Simulation summary

Task: estimate the r2SCAN result for ScCu$_5$Zn$_7$ (space group Imm2).
Answer: ε$_2$ at 3 eV excluding the intraband (Drude) term 11 and ε$_2$ at 5 eV excluding the intraband (Drude) term 5.9

Task: estimate the r2SCAN result for Pd$_4$Au$_3$ (space group C2/m).
Answer: ε$_2$ at 3 eV excluding the intraband (Drude) term 11 and ε$_2$ at 5 eV excluding the intraband (Drude) term 5.3

Q: What does r2SCAN give for IrPtSi$_2$ (space group Pmc2$_1$)?
A: The ε$_2$ at 0.5 eV excluding the intraband (Drude) term is 4.8, the ε$_2$ at 0.75 eV excluding the intraband (Drude) term is 6.7, the ε$_2$ at 1 eV excluding the intraband (Drude) term is 7.5, the ε$_2$ at 1.25 eV excluding the intraband (Drude) term is 8.2, the ε$_2$ at 1.5 eV excluding the intraband (Drude) term is 9.1 and the ε$_2$ at 2 eV excluding the intraband (Drude) term is 11.

Q: What does r2SCAN give for Sc$_2$InN (space group R$\bar{3}$m)?
A: The ε$_2$ at 3 eV excluding the intraband (Drude) term is 14 and the ε$_2$ at 5 eV excluding the intraband (Drude) term is 7.7.

Task: estimate the r2SCAN result for Zr$_2$MnGa (space group P4/mmm).
Answer: ε$_2$ at 0.5 eV excluding the intraband (Drude) term 38, ε$_2$ at 0.75 eV excluding the intraband (Drude) term 57, ε$_2$ at 1 eV excluding the intraband (Drude) term 49, ε$_2$ at 1.25 eV excluding the intraband (Drude) term 47, ε$_2$ at 1.5 eV excluding the intraband (Drude) term 30 and ε$_2$ at 2 eV excluding the intraband (Drude) term 20

Q: What does r2SCAN give for Co8Al (space group I4/mmm)?
A: The ε$_2$ at 0.5 eV excluding the intraband (Drude) term is 126, the ε$_2$ at 0.75 eV excluding the intraband (Drude) term is 59, the ε$_2$ at 1 eV excluding the intraband (Drude) term is 38, the ε$_2$ at 1.25 eV excluding the intraband (Drude) term is 25, the ε$_2$ at 1.5 eV excluding the intraband (Drude) term is 24 and the ε$_2$ at 2 eV excluding the intraband (Drude) term is 22.

Q: What does r2SCAN give for YSc$_2$Zr$_2$ (space group P4/mbm)?
A: The ε$_2$ at 3 eV excluding the intraband (Drude) term is 14 and the ε$_2$ at 5 eV excluding the intraband (Drude) term is 5.6.

Task: estimate the r2SCAN result for Ni$_2$Si$_3$ (space group P6$_3$/mmc).
Answer: ε$_2$ at 0.5 eV excluding the intraband (Drude) term 48, ε$_2$ at 0.75 eV excluding the intraband (Drude) term 25, ε$_2$ at 1 eV excluding the intraband (Drude) term 13, ε$_2$ at 1.25 eV excluding the intraband (Drude) term 12, ε$_2$ at 1.5 eV excluding the intraband (Drude) term 10 and ε$_2$ at 2 eV excluding the intraband (Drude) term 11

Task: estimate the r2SCAN result for BaMgPd$_2$ (space group Pmmn).
Answer: ε$_2$ at 3 eV excluding the intraband (Drude) term 8.5 and ε$_2$ at 5 eV excluding the intraband (Drude) term 3.2

Task: estimate the r2SCAN result for Ca$_2$Rh$_2$Al (space group Immm).
Answer: ε$_2$ at 0.5 eV excluding the intraband (Drude) term 21, ε$_2$ at 0.75 eV excluding the intraband (Drude) term 14, ε$_2$ at 1 eV excluding the intraband (Drude) term 13, ε$_2$ at 1.25 eV excluding the intraband (Drude) term 19, ε$_2$ at 1.5 eV excluding the intraband (Drude) term 11 and ε$_2$ at 2 eV excluding the intraband (Drude) term 12

Q: What does r2SCAN give for Y4N3 (space group Pm-3m)?
A: The ε$_2$ at 0.5 eV excluding the intraband (Drude) term is 18, the ε$_2$ at 0.75 eV excluding the intraband (Drude) term is 22, the ε$_2$ at 1 eV excluding the intraband (Drude) term is 16, the ε$_2$ at 1.25 eV excluding the intraband (Drude) term is 6.8, the ε$_2$ at 1.5 eV excluding the intraband (Drude) term is 6.5 and the ε$_2$ at 2 eV excluding the intraband (Drude) term is 6.9.

Q: What does r2SCAN give for Pd$_2$SnSb (space group Pmma)?
A: The ε$_2$ at 0.5 eV excluding the intraband (Drude) term is 58, the ε$_2$ at 0.75 eV excluding the intraband (Drude) term is 48, the ε$_2$ at 1 eV excluding the intraband (Drude) term is 40, the ε$_2$ at 1.25 eV excluding the intraband (Drude) term is 28, the ε$_2$ at 1.5 eV excluding the intraband (Drude) term is 20 and the ε$_2$ at 2 eV excluding the intraband (Drude) term is 15.

Task: estimate the r2SCAN result for Sc$_2$NiIn$_2$Sn$_4$ (space group Cmmm).
Answer: ε$_2$ at 0.5 eV excluding the intraband (Drude) term 69, ε$_2$ at 0.75 eV excluding the intraband (Drude) term 50, ε$_2$ at 1 eV excluding the intraband (Drude) term 39, ε$_2$ at 1.25 eV excluding the intraband (Drude) term 35, ε$_2$ at 1.5 eV excluding the intraband (Drude) term 29 and ε$_2$ at 2 eV excluding the intraband (Drude) term 20

Task: estimate the r²SCAN+rVV10 result for Hg$_2$TeSe (space group R3m).
Answer: ε$_2$ at 0.5 eV excluding the intraband (Drude) term 4.6, ε$_2$ at 0.75 eV excluding the intraband (Drude) term 3.9, ε$_2$ at 1 eV excluding the intraband (Drude) term 4.0, ε$_2$ at 1.25 eV excluding the intraband (Drude) term 4.1, ε$_2$ at 1.5 eV excluding the intraband (Drude) term 5.5 and ε$_2$ at 2 eV excluding the intraband (Drude) term 11

Task: estimate the r2SCAN result for Nb$_6$CrRu (space group I4/mmm).
Answer: ε$_2$ at 0.5 eV excluding the intraband (Drude) term 80, ε$_2$ at 0.75 eV excluding the intraband (Drude) term 55, ε$_2$ at 1 eV excluding the intraband (Drude) term 53, ε$_2$ at 1.25 eV excluding the intraband (Drude) term 41, ε$_2$ at 1.5 eV excluding the intraband (Drude) term 33 and ε$_2$ at 2 eV excluding the intraband (Drude) term 29

Task: estimate the r2SCAN result for CaIr2Al10 (space group Cmcm).
Answer: ε$_2$ at 0.5 eV excluding the intraband (Drude) term 41, ε$_2$ at 0.75 eV excluding the intraband (Drude) term 33, ε$_2$ at 1 eV excluding the intraband (Drude) term 36, ε$_2$ at 1.25 eV excluding the intraband (Drude) term 35, ε$_2$ at 1.5 eV excluding the intraband (Drude) term 32 and ε$_2$ at 2 eV excluding the intraband (Drude) term 36